{"compound": "scheelite-type lutetium orthovanadate", "space_group": "No. 88", "system": "Dy_{Lu} defect, 12.5% Dy", "expt.": "undoped LuVO4 (I41/amd): band gap = 3.8 eV (single crystal)", "method": "HSE06 hybrid DFT", "remark": "doubtful", "calculated largest gap near E_F [eV]": 4.349}
{"compound": "La2SnSe5(100) slab", "space_group": "No. 55", "system": "8.1 Å film", "method": "r2SCAN+SOC", "ionization potential [eV]": 6.02}
{"compound": "ordered Al0.5Ga0.5P0.5Sb0.5", "space_group": "No. 6", "method": "PET-OMAD-S (machine-learned potential)", "G_Hill [GPa]": 32.67, "isotropic Young's modulus in the Voigt–Reuss–Hill (VRH) scheme [GPa]": 83.42, "highest phonon frequency at q = 0 for the cell used in the calculation [cm^-1]": 409.8, "energy of mixing ΔE_mix (reference states: Ga2PSb and Al2PSb, both in space group Pmn21) [meV per atom]": 3.680, "ν_H": 0.277, "theoretical Vickers hardness (H_v, empirical model) [GPa]": 4.933}
{"compound": "Na2InRhO4", "space_group": "No. 10", "system": "Ca_{Na} defect (site 1 of 2), 1 in 8", "method": "r2SCAN+rVV10", "substitution energy [eV]": -1.31}